Simulation summary

revPBE predicts that tetragonal YNbO4 (P-4m2, tetragonal) has a reciprocal of the direction-averaged inverse hole effective mass of 1.425 m0.
DFT-PBEsol predicts that tetragonal Sr2HfZrO6 (P4/m, tetragonal) (in the unit cell of Sr2HfTiO6) has a reciprocal of the direction-averaged inverse hole effective mass of 1.190 m0.
AM05 predicts that monoclinic BaS2 (C2/c, monoclinic) (+6.75% shear deformation between [100] and [010]) (remark: doubtful) has a reciprocal of the direction-averaged inverse hole effective mass of 1.388 m0.
DFT (LDA) predicts that β-BiI (+1.5% [100] uniaxial strain) has a reciprocal of the direction-averaged inverse hole effective mass of 0.733 m0.
DFT-PBEsol gives hexagonal ordered Li3P0.5As0.5 (P-6m2, hexagonal) (biaxial ε∥ = +3%, (10-10) plane) a reciprocal of the direction-averaged inverse hole effective mass of 0.453 m0.
GLLB-SC gives sinoite (Si2N2O) (-2.4% [100] uniaxial strain) (remark: doubtful) a reciprocal of the direction-averaged inverse hole effective mass of 4.170 m0.
DFT-PBE predicts that monoclinic Ba2LaNbO6 (C2/m, monoclinic) (biaxial ε∥ = +2%, (100) plane) (remark: doubtful) has a reciprocal of the direction-averaged inverse hole effective mass of 2.551 m0.
GLLB-SC predicts that delafossite CuRhO2 has a reciprocal of the direction-averaged inverse hole effective mass of 2.248 m0.
DFT-PBEsol gives orthorhombic Si2GeO6 (C222, orthorhombic) (+2% equibiaxial strain in (010), other strain components zero) (remark: doubtful) a reciprocal of the direction-averaged inverse hole effective mass of 2.882 m0.
DFT (r2SCAN) gives rhombohedral Zr3PtS8 (R-3m, rhombohedral) (biaxial ε∥ = -2%, (11-20) plane) a reciprocal of the direction-averaged inverse hole effective mass of 0.599 m0.
LDA (VWN) predicts that ScYN2 (P3m1) (on the lattice of ScInN2) has a reciprocal of the direction-averaged inverse hole effective mass of 2.043 m0.
DFT (r2SCAN) predicts that BaTi2SnO6 (P4/mmm) (on the lattice of SrTi2SnO6) (remark: doubtful) has a reciprocal of the direction-averaged inverse hole effective mass of 1.340 m0.